DFT results

PBEsol on r2SCAN+rVV10 geometries gives a free-standing Hf0.5Zr0.5O2 slab (parent phase: polar orthorhombic Pca21, orientation: (101), cation layers: 8) (c-axis polarization, alternating hafnium and zirconium planes, H2O uptake of 3 per 37 Å² per side) (remark: not checked against measurements; it may have no barrier to the lower form; sensitive to the arrangement of H; only metastable) a vacuum level offset ΔE_vac (positive polar face minus negative polar face) of -2.63 eV.
PBEsol on r2SCAN+rVV10 geometries predicts that a free-standing HfO2 slab (parent phase: polar orthorhombic Pca21, orientation: (011), cation layers: 8) (polar c axis, F⁻ adsorption on the positive face and F-for-O substitution on the negative face, 2 of each per 37 Å² surface cell) (remark: not checked against measurements; it may have no barrier to the lower form; only metastable) has a vacuum level offset ΔE_vac (positive polar face minus negative polar face) of 0.31 eV.